Computed values

Q: What does HSE06 on r2SCAN+rVV10 geometries give for polar orthorhombic (Pca21) HfO$_2$ with Sc on 6.25% of the cation sites and Ta on 6.25% of the cation sites (stress-free, one SQS (Hf$_{28}$Sc$_2$Ta$_2$O$_{64}$), homogeneous switching, polar layers become spacers and spacers become polar)?
A: The calculated E$_{gap}$ (at the transition state) is 5.85 eV.